Calculated properties

According to r2SCAN, tetragonal HfZrPd2Cu2Al2 (P-4m2) has an a of 4.452 Å and a cell length c of 6.323 Å.
According to r2SCAN, monoclinic Cs2In2As2O (C2/m) has a directionally averaged hole effective mass (harmonic mean) of 0.718 mₑ.
According to LDA, Li3AlGa2S6 (Cm) has a formation energy referenced to the R3m phases of LiAlS2 and LiGaS2 of 0.662 meV per atom.
According to HSE06, the (010) surface of monoclinic K2PbSn2Se4 (C2/m) (6.2-Å-thick slab) has an E_vac − E_CBM of 3.10 eV.
At the HISS level, a neutral Pd-on-Al antisite (12-fold site) in CaPd4Al6 (P-6m2) (33-atom cell) shows an electronic DOS in a window of about ±0.4 eV centered on the Fermi energy of 0.304 states/eV per atom.
In the lab, undoped Al0.25Ga0.25In0.5P (alloy, F-43m) shows a band gap of 2.25 eV (disordered alloy, at direct-indirect crossover composition). At the HSE06 level, Si(P) (next to 2 Ga and 2 In) in orthorhombic In2GaAlP4 (Amm2) (substitution level 1/24) shows a calculated widest DOS gap near the Fermi level EF of 1.750 eV and a calculated E_LUMO − E_HOMO of 0.000 eV.
According to PBEsol, the (110) surface of TiNb2Ru3 (P4/mmm) (10.7 Å film) has a surface formation energy of 2.54 J m⁻².
At the PBEsol level, the (110) surface of monoclinic Co2V2O7 (C2/m) (9.8-Å-thick slab) shows a work function φ of 5.63 eV.
At the HSE06 level, the (101) surface of tetragonal ScHf4Rh5 (P4/mmm) (9.5-Å-thick slab) shows an electronic DOS in a window of about ±0.2 eV centered on the Fermi energy of 0.488 states/eV per atom.
At the HSE06 level, the (11-20) surface of hexagonal SrAgP (P6_3/mmc) (8.7-Å-thick slab) shows a surface formation energy of 0.88 J m⁻².
At the SCAN level, the (110) surface of monoclinic LiAuS2 (C2/m) (12.6-Å-thick slab) (remark: doubtful: it includes the strain energy of another functional's geometry) shows a surface formation energy of 1.21 J m⁻².
At the r2SCAN level, neutral V(W) in monoclinic WMo5C3 (Cm) (36-atom host supercell) shows an electronic DOS in a window of about ±0.4 eV centered on the Fermi energy of 0.475 states/eV per atom.
At the PBEsol+D3(BJ) level, the (110) surface of tetragonal Zn2OSe (I-42d) (7.2-Å-thick slab) shows an ionization energy of 5.68 eV.
According to HSE06, Sn substituting for Cu in chalcopyrite CuGaTe2 (I-42d) (1 in 8) has a substitution energy of 2.57 eV.
At the r2SCAN level, the (010) surface of monoclinic RbTlO (C2/m) (11.0-Å-thick slab) shows an E_vac − E_CBM of 1.61 eV.
At the HSE06+D3 level, rhombohedral Sr2SeBr2 (R-3m) shows a calculated smallest direct gap of 4.694 eV.
At the SG4 level, triclinic LiCuHPS4 (P1) shows a ΘD (elastic) of 301.5 K.
According to TM, the (11-20) surface of CdInSbS (R3m) (6.6 Å film) (remark: doubtful: it includes the strain energy of another functional's geometry) has a surface formation energy of 0.38 J m⁻².
According to r2SCAN+rVV10, the (100) surface of tetragonal MnGe2 (I4/mcm) (11.7-Å-thick slab) has an electronic DOS in a window of about ±0.2 eV centered on the Fermi energy of 0.481 states/eV per atom, a DOS spin polarization near EF of -17.19 % and a maximum atom-resolved spin moment of 3.614 μB.
According to r2SCAN, La substituting for Hf in HfSnO4 (Pmn21) (1 in 4) has an a of 3.289 Å, a lattice constant b of 9.806 Å, a cell length c of 4.829 Å, an avg. dopant–NN distance (6 neighbors) of 2.342 Å and a relative change in volume per atom of 5.683 %.
According to PBEsol, neutral V(Sc) (13-fold site) in rhombohedral Sc3Ge2 (R-3) (30-atom host supercell) has an electronic DOS in a window of about ±0.4 eV centered on the Fermi energy of 0.726 states/eV per atom.
According to r2SCAN, the (110) surface of orthorhombic Mn3Pt2Ni5 (Pmmm) (8.4-Å-thick slab) has an average distance from each atom to its closest neighbor of 2.495 Å, a slab thickness between the outermost nuclei of 6.636 Å and a shortest interatomic distance of 2.439 Å.
According to PBEsol, the (10-10) surface of trigonal Y3GeTe2 (P-3m1) (11.0-Å-thick slab) has an electronic DOS in a window of about ±0.2 eV centered on the Fermi energy of 0.394 states/eV per atom.
According to HSE06, rhombohedral Zr2FeAl3 (R-3m) has an electronic DOS in a window of about ±0.4 eV centered on the Fermi energy of 0.570 states/eV per atom, a DOS spin polarization near EF of 8.62 % and a maximum atom-resolved spin moment of 3.073 μB.
At the HSE06 level, the (110) surface of orthorhombic MnFe2Co (Pmm2) (10.2-Å-thick slab) shows a calculated band-gap energy of 0.00 eV.
At the rMS-RPBEl level, tetragonal TaAl (I4_1/amd) shows an electronic DOS in a window of about ±0.4 eV centered on the Fermi energy of 0.585 states/eV per atom.
At the PBEsol+DMFT level, TaNb2Mn3 (P4/mmm) shows a calculated band-gap energy of 0.00 eV.
According to PBEsol, the (010) surface of orthorhombic CrZrTaC3 (Imm2) (6.7-Å-thick slab) has a net magnetic moment μ of 0.17 μB/atom.
According to r2SCAN+SOC, hexagonal Mg3La3PdIn2 (P-62m) (remark: doubtful: it includes the strain energy of another functional's geometry) has a ΔHf of -0.56 eV/atom.
At the HSE06 level, the (11-20) surface of MAX-phase Nb2GaC (6.2-Å-thick slab) shows a calculated band-gap energy of 0.00 eV.
At the TPSSh level, rhombohedral ordered Hf0.25Zr0.75S2 (R-3m) (remark: doubtful: it includes the strain energy of another functional's geometry) shows a formation energy referenced to the R-3m phases of HfS2 and ZrS2 of 0.566 meV per atom.
At the r2SCAN level, neutral V(Ni) (site 1 of 2) in orthorhombic CrRhNi2 (F222) (32-atom host supercell) (remark: doubtful) shows an average outward displacement of the defect's nearest neighbors of -0.013 Å and a greatest distance moved by any host atom of 0.048 Å.